DFT results

When a (110) slab of Sr4AuGa (P4/mmm) (slab thickness = 8.2 Å) is calculated with WC (remark: doubtful: it includes the strain energy of another functional's geometry), the surface energy γ is 0.65 J m-2.